First-principles data

| crystal | symmetry | functional | net magnetic moment μ [μB per atom] |
|---|---|---|---|
| silver tungsten selenide Ag$_{2}$WSe$_{4}$ | I$\bar{4}$2m | r²SCAN | 0.00 |